Within TM, ScHfP2 (space group R-3m) is found to have a volume of 17.8 Å³/atom.

KGaC (space group P6_3/mmc, No. 194) was studied in SG4, where its volume equals 17.7 Å³/atom.

MgAg2SnS4 (space group P-42m, No. 111) ((001) biaxial strain, ε = -3%) was studied in DFT (PBEsol), where its volume equals 22.8 Å³/atom.

Ca2AuMg (space group P4/mmm) was studied in r²SCAN+SOC, where its volume equals 26.0 Å³/atom.